With HSE06, as a correction to r²SCAN+rVV10, we obtain for a (010) slab of Cs<sub>3</sub>SbSe<sub>4</sub> in No. 62 an ionisation energy by HSE06 of 4.56 eV and an electron affinity by HSE06 at the most stable face of 1.91 eV.

With HSE06, as a correction to r²SCAN+rVV10, we obtain for a (10-14) slab of NaInS<sub>2</sub> in No. 166 (against: water) an ionisation energy by HSE06 of 6.03 eV and an electron affinity by HSE06 of 3.15 eV.